FeCoPd4Ni5 in Cm, No. 8, -3% (001) biaxial strain by PBEsol → distance from cobalt to the furthest atom in its first coordination sphere 2.668 Å, ε⊥ (normal to the (001) plane) 3.595 %
TiNbO4 in I-4m2, No. 119 by r²SCAN → volume per atom 12.4 Å3/atom